Simulation summary

At the DFT-PBEsol level, a perovskite cell of 8 CaTiO3 units with co-substitution of 3 Ca by Nd and 3 Ti by Al (one quasi-random cell, stress-free, space group P1, pseudocubic axes a ≤ b ≤ c) (remark: not checked against measurements; the perovskite cell's tilts and polarity may come from its cation order; includes local shifts around the defects) shows a mean Ti polar displacement along the a axis of 0.002 Å, a mean polar displacement Δ_Ti along b of 0.032 Å and a mean polar off-centring of titanium along the c axis of 0.038 Å.